DFT results

* spinel MnGa2O4, temperature: 300, mass of: Ga, mass: 52.0: Boltzmann equation in r2SCAN+U, with Ga's mass set to 52 (remark: without scattering by spins) κ_lat,b(300 K) from r²SCAN+U BTE calculations with the mass of one atomic species changed 15.86 W/m-K, κL along c at 300 K (r2SCAN+U BTE, modified mass for one element) 15.86 W/m-K
* NbVO4 [C2/m]: r2SCAN+U calculated band-gap energy 1.0 eV
* MgSn [P4/mmm], (100) surface: r²SCAN work function Φ 3.9 eV
* Pt6AuZn5 (1 2 1) [No. 71]: r²SCAN surface energy per unit area 1.6 J m-2
* Sc2BiO [No. 129]: PBEsol electrical resistivity of a square nanowire 8 nm wide at 300 K (with SOC) 46.3 uOhm cm
* PtSeS [P3m1]: HSE06 calculated band-gap energy 0.7 eV
* wurtzite InP: Boltzmann equation in the hybrid HSE06 off-diagonal fraction κOD/κL at 300 K from phonon Boltzmann transport at the HSE06 level 0.05 %, ratio of largest to smallest principal lattice thermal conductivity at 300 K from the phonon Boltzmann equation at the HSE06 level 1.01, κL along the lowest-κL direction (HSE06, 300 K) 70.4 W/m-K, avg. phonon linewidth/frequency (300 K, BTE, HSE06) 0.24 %, direction-averaged lattice thermal conductivity κ_lat at 300 K from the HSE06 phonon BTE 70.55 W/m-K [measured: InP (zincblende, F-43m): thermal conductivity = 70 W/(m K) (298 K)]
* HfMoN [No. 129]: phonons alone in r2SCAN, at 300 K electronic mean free path ℓ at T = 300 K calculated with r²SCAN 9.1 nm